CrMoCN(11-20) (P3m1, trigonal), d_slab = 5.6 Å | DFT (PBE) (remark: doubtful) | mean distance to the nearest neighbour 1.946 Å | distance between the film's outermost nuclei 4.093 Å | shortest distance between two atoms 1.852 Å
Sb2SSeTe (P21/m), sheet, 2 layers | PBE+D3(BJ) | mean distance to the nearest neighbour 2.760 Å | height between the outermost atoms 17.07 Å | mean spacing of the layers 9.739 Å
Hf2ZrSe4STe, sheet | DFT (PBE) | mean distance to the nearest neighbour 2.661 Å | height between the outermost atoms 3.417 Å | lattice constant a 3.793 Å | lattice constant b 19.70 Å | mean distance from S to its 3 nearest neighbours 2.559 Å | mean distance from Se to its 3 nearest neighbours 2.690 Å
PdPtSbSn(11-20) (P3m1, trigonal), d_slab = 4.1 Å | DFT (PBEsol) | mean distance to the nearest neighbour 2.624 Å | distance between the film's outermost nuclei 2.957 Å | shortest distance between two atoms 2.595 Å